polar-face SiO$_{2}$/4H-SiC structure with one Si atom near the interface replaced by C, 3.8 Å inside 4H-SiC from interface 2, SiO$_{2}$/4H-SiC on the (000-1) C face | DFT (r2SCAN) (remark: one site in one model; shallow levels aren't counted) | energetically favored charge state across the whole 4H-SiC bandgap 0.00 e